Computed values

a regular Si atom (as a self-trapping site) near the interface of SiO2 on Si(001) (model 2) (distance to interface 2 = 4.9 Å, in a-SiO2, O coordination number 4) was studied in r²SCAN (remark: one site in one model; shallow levels aren't counted), where its q for all E_F within the Si band gap equals 0.00 e.